Computed values

## SiCl2(OSiH3)⁻ + Cl dissociation channel of electron attachment to an isolated SiCl3(OSiH3) molecule
PBE0-D3(BJ)//ωB97X-D3(BJ) results
remark: not checked against measurements
thermodynamic threshold (T = 0 K): 2.15 eV

## gas-phase ion-pair formation e⁻ + Cu(OtBu) → Cu⁻ + OtBu⁺ (rearranged) + e⁻
PBE0-D3(BJ)//ωB97X-D3(BJ) results
remark: not checked against measurements
thermodynamic threshold (T = 0 K): 7.23 eV

## gas-phase dissociative ionization e⁻ + SnMe2(CF3) → SnMe2 + CF3⁺ + 2 e⁻
ωB97M-V//ωB97X-D3(BJ) results
remark: not checked against measurements
thermodynamic threshold (T = 0 K): 10.69 eV

## dissociative electron ionisation of an isolated B(NH2)2 molecule into B(NH2)⁺, neutral NH2 and 2 outgoing electrons
r2SCAN-D4//ωB97X-D3(BJ) results
remark: not checked against measurements
thermodynamic threshold (T = 0 K): 12.79 eV

## the gas-phase dissociative electron attachment e⁻ + ZnEt(NHMe) → ZnEt⁻ + NHMe
ωB97M-V//ωB97X-D3(BJ) results
remark: not checked against measurements
thermodynamic threshold (T = 0 K): 2.40 eV

## gas-phase ion-pair formation e⁻ + IrCp(thf) → IrCp⁻ + THF⁺ + e⁻, thf: tetrahydrofuran
B2GP-PLYP-D3(BJ)//ωB97X-D3(BJ) results
remark: not checked against measurements; a ground state's spin is unsure
thermodynamic threshold (T = 0 K): 9.50 eV

## gas-phase electron-impact dissociative ionization SbHBr + e⁻ → H⁺ + SbBr + 2e⁻
PBE0-D3(BJ)//ωB97X-D3(BJ) results
remark: not checked against measurements
thermodynamic threshold (T = 0 K): 16.08 eV

## gas-phase dissociative ionization e⁻ + SnCl3(OSiMe3) → SnCl3 + OSiMe3⁺ (rearranged) + 2 e⁻
B2GP-PLYP-D3(BJ)//ωB97X-D3(BJ) results
remark: not checked against measurements
thermodynamic threshold (T = 0 K): 9.89 eV

## the gas-phase dissociative ionization e⁻ + In(NMe2) → In⁺ + NMe2 + 2 e⁻
B2GP-PLYP-D3(BJ)//ωB97X-D3(BJ) results
remark: not checked against measurements
thermodynamic threshold (T = 0 K): 8.29 eV

## the gas-phase dissociative ionization e⁻ + Ta(NtBu)H2 → Ta(NtBu)H + H⁺ + 2 e⁻
CCSD(T)//ωB97X-D3(BJ) results
remark: not checked against measurements; a ground state's spin is unsure; lacks the spin-orbit correction
thermodynamic threshold (T = 0 K): 16.91 eV

## gas-phase dissociative electron attachment e⁻ + Sr(C5Me5)2 → Sr(C5Me5)⁻ + C5Me5
B2GP-PLYP-D3(BJ)//ωB97X-D3(BJ) results
remark: not checked against measurements
thermodynamic threshold (T = 0 K): 2.80 eV

## RuCl4⁻ + O dissociation channel of electron attachment to an isolated RuOCl4 molecule
PBE0-D3(BJ)//ωB97X-D3(BJ) results
remark: not checked against measurements
thermodynamic threshold (T = 0 K): -1.04 eV

## reaction BH(NH2)2(g) + e⁻ → B(NH2)2(g) + H⁻(g)
CCSD(T)//ωB97X-D3(BJ) results
remark: not checked against measurements
thermodynamic threshold (T = 0 K): 3.85 eV

## dipolar dissociation (DD) channel e⁻ + SiCl3(NCO) → Cl⁻ + [SiCl2(NCO)]⁺ + e⁻ (gas phase)
ωB97M-V//ωB97X-D3(BJ) results
remark: not checked against measurements
thermodynamic threshold (T = 0 K): 8.76 eV

## Te(NCO)⁻ + Cl dissociation channel of electron attachment to an isolated TeCl(NCO) molecule
PBE0-D3(BJ)//ωB97X-D3(BJ) results
remark: not checked against measurements
thermodynamic threshold (T = 0 K): 0.17 eV

## the gas-phase dissociative electron attachment e⁻ + Ru(C4H6)(CO) → Ru(C4H6)⁻ + CO, ligand: butadiene
B2GP-PLYP-D3(BJ)//ωB97X-D3(BJ) results
remark: not checked against measurements
thermodynamic threshold (T = 0 K): 2.11 eV

## gas-phase dissociative electron attachment e⁻ + CF2CFCF2 → CF2=C=CF2 + F⁻, parent molecule: pentafluoroallyl radical
r2SCAN-D4//ωB97X-D3(BJ) results
remark: not checked against measurements
thermodynamic threshold (T = 0 K): -0.36 eV

## RuF(CO)⁻ + F dissociation channel of electron attachment to an isolated RuF2(CO) molecule
PBE0-D3(BJ)//ωB97X-D3(BJ) results
remark: not checked against measurements
thermodynamic threshold (T = 0 K): 1.95 eV

## I⁻ formation via the gas-phase ion-pair process MnI + e → I⁻ + Mn⁺ + e
B2GP-PLYP-D3(BJ)//ωB97X-D3(BJ) results
remark: not checked against measurements
thermodynamic threshold (T = 0 K): 6.64 eV

## gas-phase dissociative electron attachment e⁻ + BiMe3 → BiMe2 + CH3⁻
B2GP-PLYP-D3(BJ)//ωB97X-D3(BJ) results
remark: not checked against measurements
thermodynamic threshold (T = 0 K): 2.16 eV

## the gas-phase ion-pair formation e⁻ + ZnCl(OMe) → ZnCl⁻ + OCH3⁺ (rearranged) + e⁻
CCSD(T)//ωB97X-D3(BJ) results
remark: not checked against measurements
thermodynamic threshold (T = 0 K): 8.67 eV

## dipolar dissociation (DD) channel e⁻ + TiF2(NH3) → F⁻ + [TiF(NH3)]⁺ + e⁻ (gas phase)
CCSD(T)//ωB97X-D3(BJ) results
remark: not checked against measurements
thermodynamic threshold (T = 0 K): 9.24 eV

## the gas-phase dissociative ionization e⁻ + ZnHMe → ZnMe + H⁺ + 2 e⁻
PBE0-D3(BJ)//ωB97X-D3(BJ) results
remark: not checked against measurements
thermodynamic threshold (T = 0 K): 16.86 eV

## gas-phase electron-impact dissociative ionization FeI2(CO) + e⁻ → I⁺ + FeI(CO) + 2e⁻
r2SCAN-D4//ωB97X-D3(BJ) results
remark: not checked against measurements; includes a large, rough spin-orbit shift
thermodynamic threshold (T = 0 K): 12.48 eV